Simulation summary

Within PBEsol, a (1 0 0)-oriented surface of rutile VO2 in P4_2/mnm (film 6.8 angstroms in thickness) is found to have a vacuum work function of 5.67 eV. In experiments on VO2 (P21/c), the work function is 4.81 eV.
A (1 1 0)-oriented surface of TiPdSi2 in Pmc2_1 (film 8.8 angstroms in thickness) was studied in revPBE, where its vacuum work function equals 4.40 eV.
A (110)-oriented slab of CoFe (about 10 Å thick, with gallium in place of the outermost iron) was studied in r2SCAN, where its vacuum work function equals 4.60 eV.
A (1 1 0)-oriented surface of HfIrSi2 in Pmn2_1 (film 9.9 angstroms in thickness) was studied in PBEsol, where its vacuum work function equals 4.76 eV.
A (0 1 0)-oriented surface of AgCu2Sn in P2_1/m (film 6.7 angstroms in thickness) was studied in PBE, where its vacuum work function equals 4.46 eV.
Within r2SCAN, a (0 1 0)-oriented surface of TiNbO4 in Cmmm (film 10.1 angstroms in thickness) is found to have a vacuum work function of 4.10 eV.
The (001) surface of rock-salt VC in Fm-3m (14.4 Å film) was studied in PBEsol, where its vacuum work function equals 4.34 eV. Experimentally, VC (Fm-3m) has a work function of 3.85 eV (298 K).
Within PBEsol, the (100) surface of orthorhombic PtSi in Pnma (11.2 Å film) is found to have a vacuum work function of 5.06 eV. In experiments on PtSi (Pnma), the work function is 5.4 eV (approximate mid-value of reported values).